r2SCAN predicts that Zr3CBi in #63 has a net magnetization of 0.00 μB per atom.
r2SCAN gives Rh2UO6 in #136 a net magnetization of 0.00 μB per atom.